DFT results

r²SCAN gives a 2Ga+1Al-backed N dangling-bond trap near Si₃N₄ on polar-face Al₀.₂₅Ga₀.₇₅N (0.9 Å into the Al0.25Ga0.75N from interface 2, the N face, (000-1), of Al0.25Ga0.75N against Si3N4, total charge 0, reaction: N• + H2 → N-H + H) (remark: one path at one site in one model; the released atom ends up bonded, not free; not checked against measurements) a forward barrier of 0.25 eV, a reverse barrier of 0.83 eV and a reaction energy (final less initial state) of -0.58 eV.

HISS gives an O dangling bond (backed by one Si) near the interface of SiO2 on the polar faces of 4H-SiC (3.3 Å into the amorphous SiO2 from interface 1, the Si face, (0001), of 4H-SiC against SiO2, total charge 0, reaction: O-H → bare O + H in a nearby bond) (remark: one path at one site in one model; the bonds that change differ from those named; not checked against measurements) a forward barrier of 3.06 eV, a reverse barrier of 1.14 eV and a reaction energy (final less initial state) of 1.92 eV.

r²SCAN predicts that an O vacancy near the interface of amorphous SiO2 on amorphous InGaZnO4 (model 2) (5.4 Å into the amorphous SiO2 from interface 1, total charge 0, reaction: Si-Si + NH3 → Si-NH2 + H-Si) (remark: one path at one site in one model; not checked against measurements) has a forward barrier of 2.52 eV, a reverse barrier of 1.98 eV and a reaction energy (final less initial state) of 0.54 eV.

RPBE predicts that trivalent Si center back-bonded to two N atoms and one O atom near the Si(001)/Si₄O₅N₂ interface (4.1 Å into the amorphous Si4O5N2 from interface 1, total charge 0, reaction: Si-H + HF → Si-F + H2) (remark: one path at one site in one model; an end point may not be fully relaxed; more than one step, with one saddle converged; not checked against measurements) has a forward barrier of 1.04 eV.

HISS gives V_O defect in the interface region of a-HfO₂ on a-Al₂O₃ (5.0 Å into the amorphous Al2O3 from interface 1, total charge +2, reaction: H in the O vacancy + H on a nearby anion → the vacancy + H2) (remark: one path at one site in one model; not checked against measurements) a forward barrier of 1.25 eV, a reverse barrier of 0.35 eV and a reaction energy (final less initial state) of 0.90 eV.

RPBE gives a Si dangling bond (backed by two Si and one Ge, a centre of the Pb family) near the interface of SiO₂ on Si₀.₇₅Ge₀.₂₅(001) pseudomorphic to Si (0.9 Å into the Si0.75Ge0.25 from interface 1, total charge 0, reaction: Si• + H2O → Si-OH + H) (remark: one path at one site in one model; the released atom ends up bonded, not free; not checked against measurements) a forward barrier of 0.97 eV.

r²SCAN gives a dangling bond on a Ga atom back-bonded to two As and one O, near the interface between Al₂O₃ and GaAs(001) terminated by Ga (0.8 Å into the GaAs from interface 1, the upper cation-terminated (001) face of GaAs against Al2O3, total charge 0, reaction: Ga• + HF → Ga-F + H) (remark: one path at one site in one model; the released atom ends up bonded, not free; the start is hardly a minimum; not checked against measurements) a forward barrier of 0.00 eV.

LC-ωPBE gives an As dangling bond (backed by one As, one Ga and one In) near the interface of Al2O3 on As-terminated In0.5Ga0.5As(001) (1.4 Å into the In0.5Ga0.5As from interface 2, the lower As-terminated (001) face of In0.5Ga0.5As against Al2O3, total charge 0, reaction: among the atoms of As• + H2O, a step that breaks O-H and forms As-H) (remark: one path at one site in one model; a more direct path may be much lower; the reactants have a lower arrangement; not checked against measurements) a forward barrier of 0.25 eV.

r²SCAN predicts that a regular Hf-O bond near the interface of HfO2/nitrided SiO2 on Si(001) (1.1 Å into the amorphous SiO2 from interface 2, the first interface of SiO2 with HfO2, total charge 0, reaction: Hf-O + H2O → Hf-OH + H-O) (remark: one path at one site in one model; no saddle lies above both ends; not checked against measurements) has a forward barrier of 2.12 eV.

HISS gives trivalent Si center back-bonded to two N atoms and one O atom near the Si(001)/Si₂N₂O interface (3.4 Å into the amorphous Si2N2O from interface 2, total charge 0, reaction: Si-H + HF → Si-F + H2) (remark: one path at one site in one model; the reactants have a lower arrangement; not checked against measurements) a forward barrier of 1.64 eV and a reaction energy (final less initial state) of -0.80 eV.

HISS predicts that a regular O atom near the interface of amorphous HfO2 on amorphous InGa3Zn2O8 (1.7 Å into the amorphous InGa3Zn2O8 from interface 2, total charge +1, reaction: O-H → H on another O, sought towards the channel's middle) (remark: one path at one site in one model; not checked against measurements) has a forward barrier of 0.50 eV, a reverse barrier of 1.15 eV and a reaction energy (final less initial state) of -0.65 eV.

HSE gives an O vacancy near the interface of Al2O3 on Ge(001) (0.4 Å into the amorphous Al2O3 from interface 1, the upper (001) face of Ge against Al2O3, total charge 0, reaction: among the atoms of the O vacancy + H2, a step that breaks Ge-H, Ge-H and Al-O and forms Ge-H, Ge-H, Ge-O, O-Al, Al-O and Al-H) (remark: one path at one site in one model; a more direct path may be much lower; not checked against measurements) a forward barrier of 1.33 eV and a reverse barrier of 0.77 eV.

HSE gives a regular Si-Si bond near the interface of SiO2 on relaxed Si0.25Ge0.75(001) (0.7 Å into the Si0.25Ge0.75 from interface 2, total charge 0, reaction: Si-Si + H2 → Si-H + H-Si) (remark: one path at one site in one model; a route with other bond changes is lower; not checked against measurements) a forward barrier of 1.69 eV and a reverse barrier of 2.04 eV.

HISS predicts that the nitrogen vacancy (V_N) close to the interface of single-layer MoS₂ with h-BN (1.8 Å into the h-BN from interface 1, total charge +2, reaction: H in the N vacancy → the vacancy + H on a nearby anion) (remark: one path at one site in one model; more than one step, with one saddle converged; not checked against measurements) has a forward barrier of 1.73 eV and a reverse barrier of 0.89 eV.

HSE gives a near-interface As-Ga3 dangling bond for HfO₂ on GaAs(110) (1.2 Å into the GaAs from interface 2, the lower (110) face of GaAs against HfO2, total charge +1, reaction: As-H + H in a bond of the channel → bare As + H2) (remark: one path at one site in one model; the bonds that change differ from those named; the H2 is bound to the site; a doubtful saddle; no saddle lies above both ends; a lower spin state wasn't relaxed; not checked against measurements) a forward barrier of 1.98 eV.

HSE predicts that V_O near the orthorhombic Hf₀.₅Zr₀.₅O₂(100)/amorphous SiO₂ interface (5.0 Å into the amorphous SiO2 from interface 1, total charge 0, reaction: Si-Si + H2O → Si-OH + H-Si) (remark: one path at one site in one model; may include a change elsewhere in the stack; the start differs between HSE06 and r2SCAN; not checked against measurements) has a forward barrier of 1.40 eV.